Formula & Symmetry & Theory & Remark & Formation energy from the elements [eV per atom] & measured \\
\hline
TaMoSe$_{3}$Te & P3m1, no. 156 & PBE+D3(BJ) & - & -0.60 & - \\
W$_{2}$Mo$_{2}$S$_{5}$Se$_{3}$ & P3m1, no. 156 & rev-vdW-DF2 & doubtful: it includes the strain energy of another functional's geometry & -0.83 & - \\
InSe & P63/mmc & PBE+D3(BJ) & - & -0.42 & InSe (phase not stated): formation enthalpy = -28.2 kcal/mol (298 K, combustion calorimetry) \\
Cd3HgO4 & Pm-3m & revPBE & - & -0.80 & - \\